CsTlCl3 (space group Pm-3m)
functional: optB86b-vdW
density of states within about 0.2 eV of the Fermi level: 0.205 states/eV per atom

Fe₄RhPd₂Ni (space group #123)
functional: r2SCAN
density of states within about 0.2 eV of the Fermi level: 0.657 states/eV per atom
spin polarisation near the Fermi level: -55.89 %
largest spin moment on one atom: 3.090 μB